First-principles data

Crystal, Symmetry, Case, Functional, Remark, Result
Y2ZrO5, Cmcm, temperature: 300, Boltzmann equation in r2SCAN, -, "lattice thermal conductivity (κxx + κyy + κzz)/3 at room temperature in r2SCAN 11.29 W/mK; lowest principal lattice thermal conductivity at room temperature from the phonon Boltzmann equation with r2SCAN force constants 8.60 W/mK; lattice thermal conductivity anisotropy ratio κ_max/κ_min at room temperature (BTE, r2SCAN) 1.57; mean fractional phonon linewidth at room temperature from r²SCAN Boltzmann transport calculations 1.78 %; off-diagonal share of the lattice thermal conductivity at room temperature from r2SCAN Boltzmann transport 3.84 %"
Cu4MnSe4, P-43m, temperature: 300, Boltzmann equation in r2SCAN, "without scattering by electrons or spins; metallic, and in good metals electrons carry most of the heat; the lattice part leaves out scattering by electrons, so may be too high", "lattice thermal conductivity (κxx + κyy + κzz)/3 at room temperature in r2SCAN 3.9 W/mK; lowest principal lattice thermal conductivity at room temperature from the phonon Boltzmann equation with r2SCAN force constants 3.90 W/mK; lattice thermal conductivity anisotropy ratio κ_max/κ_min at room temperature (BTE, r2SCAN) 1.00"